an isolated pair of neutral B and Hf atoms (lowest electronic state found, classical scattering by the repulsive part of the potential, by centre-of-mass energy) was studied in scalar-relativistic r2SCAN (remark: not checked against measurements), where its transport cross section at 100 eV equals 2.47 Å², its transport cross section at 300 eV equals 1.45 Å², its transport cross section at 1000 eV equals 0.697 Å² and its transport cross section at 3000 eV equals 0.318 Å².